First-principles data

formula, space group, system, method, remark, largest atomic spin magnetic moment [Bohr magnetons]
RbAg3CdC6N6, P312, "neutral carbon-site vacancy, 34-atom cell", r2SCAN, doubtful, 1.555
NiWO4, P2_1/c, "(010) facet, 4.7 Å film", HSE06, -, 1.735
ZnMoF6, C2/m, "isolated sheet, 1 layer", HLE17, -, 1.795
GdBiO3, Cm, -, PBEsol, -, 6.777